crystal & space group & functional & result \\
\hline
SrCaRhZn & R3m & r²SCAN+rVV10 & bare intraband plasma frequency ħω_p 4.16 eV; smallest eigenvalue of the unscreened plasma frequency tensor 3.90 eV; lowest plasmon energy 6.67 eV; localised surface plasmon Q factor (−ε$_1$/ε$_2$) for 633 nm light 0.33; solar absorptance α$_s$ (opaque) 42 %; light transmittance τ$_v$ of a 10 nm layer 41 % \\
Zr4Zn2In5 & P2/m & r²SCAN & bare intraband plasma frequency ħω_p 2.20 eV; smallest eigenvalue of the unscreened plasma frequency tensor 1.62 eV; lowest plasmon energy 14.13 eV; solar absorptance α$_s$ (opaque) 46 %; light transmittance τ$_v$ of a 10 nm layer 21 %; hyperbolic window width 0.00 eV \\